First-principles data

Pd<sub>2</sub>YBaP<sub>2</sub> [P-3m1] by r²SCAN => calculated band gap 0.0 eV
NiAu<sub>5</sub> [P4/mmm] by HSE => calculated band gap 0.0 eV
Hf<sub>2</sub>GeN<sub>4</sub> [I-42d] by r²SCAN+D3(BJ)-ATM+SOC => calculated band gap 2.1 eV
PtBa<sub>3</sub>O<sub>4</sub> [I4/mmm], -1% (001) biaxial strain by HSE => calculated band gap 2.9 eV
Y3B2 [R-3m] by optB88-vdW => calculated band gap 0.0 eV
FeCo [Amm2] by PBEsol+DMFT => calculated band gap 0.0 eV [observed: FeCo (phase not stated): band gap 0 eV (metallic, no gap)]
Sr2GeTe2F2 [P-4m2] by rSCAN => calculated band gap 1.3 eV
MgCaPO<sub>4</sub>F [C2/c], [100]–[010] shear strain: +1.12% by r²SCAN => calculated band gap 6.6 eV
scandium(III) sulfide (Sc<sub>2</sub>S<sub>3</sub>) [C2/m], -2.25% strain along the [010] axis, no transverse cell relaxation by WC => calculated band gap 0.9 eV [observed: unstrained Sc2S3 (Fddd): band gap 2.8 eV]
zinc indium selenide (ZnIn<sub>2</sub>Se<sub>4</sub>) [R3m] by LDA+U => calculated band gap 0.2 eV [observed: ZnIn2Se4 (defect chalcopyrite, I-4): band gap 1.82 eV (photoelectric)]
Bi<sub>4</sub>Al<sub>3</sub>In [Cm], same cell size and shape as InAl<sub>3</sub>Sb<sub>4</sub> by PBE0+SOC (remark: doubtful: the k-mesh, or the interpolation on it, may be too coarse) => calculated band gap 0.4 eV
HfCaSe<sub>3</sub> [P-1] by HSE => calculated band gap 1.1 eV
SnTeS<sub>4</sub> [P2/m] by DFT-LDA => calculated band gap 0.6 eV
RhIrHf<sub>2</sub> [Fm-3m], same cell size and shape as Y<sub>2</sub>IrRh by HSE => calculated band gap 0.0 eV
Ga<sub>2</sub>AlLa<sub>3</sub>Mg<sub>3</sub>Si<sub>3</sub> [C2] by AM05 => calculated band gap 0.0 eV
InLaGe [P3m1] by r²SCAN => calculated band gap 0.0 eV
Heusler InNi<sub>2</sub>Sc by HSE => calculated band gap 0.0 eV
Li<sub>2</sub>NaKS<sub>2</sub> [P4mm] by HSE => calculated band gap 3.7 eV
CsTlIn2Cl4 [P2/m] by r²SCAN => calculated band gap 2.5 eV
ZnCdMgO<sub>3</sub> [P-3m1], -3% strain along the [0001] axis, no transverse cell relaxation by HSEsol => calculated band gap 2.7 eV
Zn<sub>2</sub>LuSrSi<sub>2</sub> [P-3m1], same cell size and shape as SrLaZn<sub>2</sub>Si<sub>2</sub> by HSE12s => calculated band gap 0.0 eV
AlGa<sub>3</sub>Sb<sub>4</sub> [Amm2], +2.4% strain along the [001] axis, no transverse cell relaxation by DFT-LDA => calculated band gap 0.0 eV
TiIrAgAl6 [P4mm], on the lattice of TiIrCuAl6 by r²SCAN => calculated band gap 0.0 eV
SnCdK<sub>2</sub>S<sub>4</sub> [I-42m], P = 1.5 GPa by HSE => calculated band gap 3.3 eV [observed: SnCdK2S4 (monoclinic) at ambient pressure: band gap 2.2 eV]
Mg<sub>3</sub>BeTe<sub>4</sub> [Cm], uniaxial strain ε = -1.5% along [010] by CAM-B3LYP => calculated band gap 5.9 eV
copper(I) dicyanamide (CuC<sub>2</sub>N<sub>3</sub>) [Cmcm], +2% biaxial strain in (010), no Poisson relaxation by DFT-LDA (remark: doubtful: it relaxed to a cell whose proportions differ from the given one's by over 8%) => calculated band gap 1.7 eV
Li<sub>2</sub>La<sub>2</sub>Mg<sub>2</sub>Si<sub>3</sub>Ge [C2] by GGA-PBEsol => calculated band gap 0.0 eV
BiCaO<sub>2</sub>I [I4mm] by GGA-PBEsol => calculated band gap 2.0 eV
RbCsTe [P4/nmm], -1.5% (001) biaxial strain by HSE => calculated band gap 2.6 eV
Zn<sub>7</sub>S<sub>4</sub>TeSe<sub>2</sub> [Cm] by HSE => calculated band gap 1.9 eV
SnIn<sub>2</sub>Te [I-42d] by N12 => calculated band gap 0.0 eV
Ga<sub>3</sub>ScN<sub>3</sub>As [P3m1] by GGA-PBEsol => calculated band gap 0.0 eV